H_i in a-In-Ga-Mg-O (In:Ga:Mg = 1:1:1), 154-atom supercell, sample 1 by DD-PBE0 + transition-state theory with r2SCAN prefactors (remark: a learned potential made the glass; the activation energy is too high, to judge by measurements on In-Ga-Zn oxides; corrected for the glass's own relaxation) => activation energy E_a for diffusion of the defect with charge +1 between 100 and 400 °C 1.43 eV, lg(D_0 / cm² s⁻¹), charge state +1, Arrhenius fit over 100–400 °C -0.4
the reaction Cu(acac)2* → Cu(acac)* + acac* on Al-terminated θ-CuAl2(001) precovered with 1.1 acac per nm², 1.83 nm² cell, acac: acetylacetonate by r2SCAN+rVV10//rev-vdW-DF2 (remark: the same calculation in rev-vdW-DF2 missed its lab check on clean surfaces' barriers; the saddle has no imaginary mode on a rigid slab; the clean surface's value is doubtful; it binds differently on the clean surface) => change in apparent activation energy relative to the clean surface, both measured from the gas phase -0.48 eV
amorphous In-Ga-Zn oxide (In:Ga:Zn = 1:2:1), In atom (with a share of the trapped electrons; neighbours O at 2.08, 2.17, 2.29 and 2.38 Å; nearest metal Ga at 2.71 Å; 4.93 Å from the defect) at interstitial H (charge -1; as a hydroxyl; nearest metals Ga at 2.4 Å, Ga at 2.5 Å, In at 3.1 Å, Ga at 3.3 Å and Ga at 3.3 Å) by r2SCAN meta-GGA (remark: not checked against measurements; a learned potential made the glass; metals trap two of the electrons, and in HSE06 such forms are almost never as stable as charge +1; includes a lasting rearrangement of the glass; without the cell's charged background, about 0.2 eV higher per unit of positive charge; with the core hole its sign may differ) => initial-state In 1s core-level shift (CLS) from the mean In binding energy in the defect-free film 0.15 eV, initial-state In 1s core-level shift (CLS) from the same atom's binding energy in the pristine structure 0.42 eV
amorphous SnO2, reaction Sn-O + NH3 → Sn-NH2 + H-O of one molecule with one Sn-O bond, at one 2.12 Å bond picked as typical, with the attacked Sn bonded to 6 O, and the leaving O to 4 Sn at angles of 95°, 100° and 117° to the bond by r2SCAN+rVV10 (remark: barely checked against measurements; a learned potential made the glass; other bonds change too; probably about 0.2 eV too low, to judge by coupled cluster on molecules; the search is unsure in glasses with a metal; includes the molecule's move from another atom, where it may react more easily) => activation energy relative to the molecule's lowest-energy state next to the bond 0.90 eV
amorphous SiO2/amorphous InGaZnO4 heterostructure, Ga atom (bonded to 4 O at 1.86 to 2.02 Å and 1 F at 1.97 Å; bonded to the added F; 2.4 Å into the amorphous InGaZnO4 from the interface) at an O vacancy with added H and F (charge +2; 2.9 Å into the amorphous InGaZnO4 from the interface) in a stack by PBEsol ΔSCF on HSE06 geometries (remark: atoms' shifts narrowly missed their lab check; one small model of the interface; includes a wider rearrangement of the stack) => ΔBE(Ga 2p) vs. the interior mean of defect-free amorphous InGaZnO4 0.93 eV, Ga 2p binding energy shift due to initial-state effects, relative to the line averaged over the interior of the amorphous InGaZnO4 before the defect is introduced 0.80 eV, final-state term in ΔE_B(Ga 2p), taking the interior mean of the defect-free amorphous InGaZnO4 as zero 0.13 eV
Ni2Al3 in P-3m1, In migration by the vacancy mechanism, on Al's site, paired with a vacancy of Al by optB86b-vdW on r2SCAN geometries (remark: the same calculation in r2SCAN missed its lab check; an upper bound) => extrinsic diffusion activation energy (fixed vacancy concentration) 0.55 eV
hexagonal La2O3 in P-3m1, Al on La's site next to N on O's site, charge 0, spin 1/2, on the O site with 6 La at a mean 2.73 Å, about Cs symmetry, nucleus: Al with 4 O at 1.79 to 1.81 Å, part of the defect, 3.57 Å from the atom with the most spin by r2SCAN on HSE06 geometries (remark: this charge is never the stable one) => ²⁷Al nuclear quadrupole coupling constant (NQCC) 8.23 MHz, site spin magnetisation (Voronoi-cell integration) -0.001 electrons
Hf(NMe2)4 adsorbed on bare anatase TiO2(001), coverage 0.78 per nm², reacted: split into HfC6H18N3 (on O and Ti) and C2H6N (on Ti), 1 Hf-N bond opened by r2SCAN+rVV10 (remark: not checked against measurements; the real surface's reconstruction is left out; the surface is metastable, as it has a lower form; other products may be lower) => reactive adsorption energy relative to the gas-phase molecule (negative = exothermic) -5.37 eV